Simulation summary

We ran DFT (LDA) on the (10$\bar{1}$0) NbSiC$_{2}$ surface (P6$_{3}$mc) (11.0 Å film) and found that its specific surface energy is 1.78 J/m².
When a neutral gold-on-platinum antisite defect in PtAu (R$\bar{3}$m) (32-atom cell) is calculated with DFT-PBEsol, the density of states N(E) averaged over approximately E$_{F}$ ± 0.4 eV is 0.595 states/eV per atom.
When the (110) molybdenum surface (Im$\bar{3}$m) (11.2 Å film) is calculated with MACE-MPA-0 (machine-learned potential), the specific surface energy is 2.77 J/m². In experiments on Mo (Im-3m), the mean surface energy is 1.96 J/m² (solid at melting point).
We ran DFT-PBEsol on the (111) fcc metallic silver surface (9.6 Å film) (remark: doubtful: it includes the strain energy of another functional's geometry) and found that its specific surface energy is 0.97 J/m². Experimentally, Ag (Fm-3m) has a mean surface energy of 1.14 J/m² (crystal-vapour).
When the (010) TiTa$_{3}$NbC$_{5}$ surface (Imm2) (6.7 Å film) is calculated with DFT (LDA) (remark: doubtful: it includes the strain energy of another functional's geometry), the specific surface energy is 2.10 J/m².
When the (100) hafnium germanate surface (Cmmm) (9.8 Å film) is calculated with DFT-PBE, the conduction band minimum below the vacuum level is 7.15 eV.
We ran DFT (r2SCAN) on the neutral nitrogen vacancy (site 2 of 3) in ZrTi$_{4}$N$_{5}$ (R$\bar{3}$m) (40-atom cell) and found that its mean radial shift ⟨Δr⟩ of the defect's first neighbours (negative if inward) is 0.065 Å and its maximum displacement of a host atom from its unrelaxed position is 0.067 Å.
When VTaC$_{2}$ (R$\bar{3}$m) is calculated with DFT-PBEsol, the V/N is 9.9 Å3/atom.
We ran DFT-PBEsol on Pb4S3Se (R-3m) and found that its unit-cell parameter a is 4.205 Å, its cell length c is 41.19 Å, its density ρ is 7.930 g/cm³, its average nearest-neighbor distance is 2.963 Å and its minimum nearest-neighbour distance is 2.952 Å.
When a neutral Sb-on-P antisite in Na4Mg4Sb3P (Cm) (48-atom cell, from the pure elements) is calculated with PET-OMat-S (machine-learned potential), the E$_{form}$ is 0.08 eV.
We ran DFT (LDA) on a neutral O vacancy (site 2 of 8) in Hf3ZrO8 (P1) (24-atom cell, from the pure elements) (remark: doubtful: it includes the strain energy of another functional's geometry) and found that its E$_{form}$ is 7.08 eV.
When NaYbS$_{2}$ (R$\bar{3}$m) is calculated with DFT-PBEsol (remark: 4f levels left out), the calculated direct band gap is 3.115 eV.